Computed values

GeTa2Te6 (space group P21/c, No. 14) was studied in r²SCAN+rVV10, where its atomic volume equals 28.4 Å³/atom.
Within r²SCAN+rVV10, ZrNbFe4 (space group F-43m) is found to have an E_form of -0.09 eV per atom.